When CaGe2O5 in Pbcn, No. 60 is calculated with r2SCAN meta-GGA, the weighted surface energy γ̄ (Wulff shape) is 0.60 J m-2, the surface area fraction of the dominant form on the equilibrium crystal shape is 61 %, the elongation of the Wulff shape is 1.03 and the sphericity of the Wulff shape is 0.73.

When Ti4Hg2C3 in P-3m1, No. 164 is calculated with r2SCAN meta-GGA, the weighted surface energy γ̄ (Wulff shape) is 1.29 J m-2, the surface area fraction of the dominant form on the equilibrium crystal shape is 46 %, the equilibrium crystal shape (ECS) flatness is 1.66, the elongation of the Wulff shape is 1, the sphericity of the Wulff shape is 0.82 and the formation energy E_f of 5 nm NPs is -0.606 eV per atom.

When Hf2MnHg2 in I4/mmm, No. 139 is calculated with r2SCAN meta-GGA, the weighted surface energy γ̄ (Wulff shape) is 1.05 J m-2, the surface area fraction of the dominant form on the equilibrium crystal shape is 44 %, the equilibrium crystal shape (ECS) flatness is 2.04, the elongation of the Wulff shape is 1, the sphericity of the Wulff shape is 0.86 and the formation energy E_f of 5 nm NPs is 0.148 eV per atom.

When Y9CN5F6 in Cm is calculated with r2SCAN meta-GGA, the weighted surface energy γ̄ (Wulff shape) is 0.52 J m-2, the surface area fraction of the dominant form on the equilibrium crystal shape is 69 %, the equilibrium crystal shape (ECS) flatness is 4.94, the elongation of the Wulff shape is 1, the sphericity of the Wulff shape is 0.61 and the formation energy E_f of 5 nm NPs is -2.617 eV per atom.

When Sc3AsTe in Pnma is calculated with r2SCAN meta-GGA, the weighted surface energy γ̄ (Wulff shape) is 0.99 J m-2, the surface area fraction of the dominant form on the equilibrium crystal shape is 28 %, the equilibrium crystal shape (ECS) flatness is 1.15, the elongation of the Wulff shape is 1.05, the sphericity of the Wulff shape is 0.94 and the formation energy E_f of 5 nm NPs is -1.047 eV per atom.

We ran r2SCAN meta-GGA on Al2V4O13 in C2/m, No. 12 and found that its weighted surface energy γ̄ (Wulff shape) is 0.60 J m-2, its surface area fraction of the dominant form on the equilibrium crystal shape is 50 %, its equilibrium crystal shape (ECS) flatness is 1.7 and its formation energy E_f of 5 nm NPs is -2.620 eV per atom.

We ran r2SCAN meta-GGA on alpha-BaZr(PO4)2 in C2/m and found that its weighted surface energy γ̄ (Wulff shape) is 0.72 J m-2, its surface area fraction of the dominant form on the equilibrium crystal shape is 53 %, its equilibrium crystal shape (ECS) flatness is 1.44, its elongation of the Wulff shape is 1.02, its sphericity of the Wulff shape is 0.86 and its formation energy E_f of 5 nm NPs is -2.986 eV per atom.

We ran r2SCAN meta-GGA on Zr5Cd4PbB8 in P-6m2 and found that its weighted surface energy γ̄ (Wulff shape) is 0.69 J m-2, its surface area fraction of the dominant form on the equilibrium crystal shape is 75 % and its elongation of the Wulff shape is 1.

When CsNi14Al8P2 in P4/mmm is calculated with r2SCAN meta-GGA, the weighted surface energy γ̄ (Wulff shape) is 0.75 J m-2, the surface area fraction of the dominant form on the equilibrium crystal shape is 67 %, the equilibrium crystal shape (ECS) flatness is 4.25, the elongation of the Wulff shape is 1, the sphericity of the Wulff shape is 0.66 and the formation energy E_f of 5 nm NPs is -0.451 eV per atom.

When wurtzite cadmium selenide is calculated with r2SCAN+rVV10, the weighted surface energy γ̄ (Wulff shape) is 0.51 J m-2 and the equilibrium crystal shape (ECS) flatness is 1.

We ran r2SCAN+rVV10 on KGe3As3 in C2/m, No. 12 and found that its weighted surface energy γ̄ (Wulff shape) is 0.36 J m-2, its surface area fraction of the dominant form on the equilibrium crystal shape is 27 %, its equilibrium crystal shape (ECS) flatness is 1.24, its elongation of the Wulff shape is 1.99, its sphericity of the Wulff shape is 0.83 and its formation energy E_f of 5 nm NPs is -0.144 eV per atom.

When Ba7Ir2O12 in R32, No. 155 is calculated with r2SCAN meta-GGA, the weighted surface energy γ̄ (Wulff shape) is 0.70 J m-2, the surface area fraction of the dominant form on the equilibrium crystal shape is 49 %, the equilibrium crystal shape (ECS) flatness is 1, the elongation of the Wulff shape is 1.11, the sphericity of the Wulff shape is 0.94 and the formation energy E_f of 5 nm NPs is -2.202 eV per atom.